Compound & Case & Theory & Result \\
\hline
gaseous AlC12H33OSi3, the monomer of Al2(C4H11OSi)2(CH2SiMe3)4 (C4H11OSi has SMILES C[Si](C)(C)C[O-], CH2SiMe3 has SMILES C[Si](C)(C)[CH2-]) & from the crystalline phase in P-1 with Z$_{prim}$ = 2, hypothetical structure borrowing the Ga analogue's packing & rev-vdW-DF2 & dipole moment 1.06 D; harmonic frequency of the softest vibrational mode 26 1/cm \\
gaseous Ir(MeCp)Cl2 & - & ωB97X-D3(BJ) & dipole moment 8.12 D \\